First-principles data

Crystal & System & Method & Remark & σ$_{ion}$ (total, electron impact, 12 eV) [Å²] & σ$_{ion}$ (total, electron impact, 15 eV) [Å²] & σ$_{ion}$ (total, electron impact, 20 eV) [Å²] & σ$_{ion}$ (total, electron impact, 30 eV) [Å²] & σ$_{ion}$ (total, electron impact, 50 eV) [Å²] & σ$_{ion}$ (total, electron impact, 70 eV) [Å²] \\
\hline
gaseous AlH2Me & name: dihydrido(methyl)aluminium & binary-encounter-Bethe (BEB) theory on G0W0 levels//ωB97X-D3(BJ) & not checked against measurements & 0.276 & 1.26 & 3.32 & 5.79 & 7.33 & 7.40 \\
gaseous AlH3(thf) & name: trihydrido(tetrahydrofuran)aluminium & binary-encounter-Bethe (BEB) theory on G0W0 levels//ωB97X-D3(BJ) & not checked against measurements & 0.750 & 2.55 & 6.21 & 11.5 & 15.6 & 16.4 \\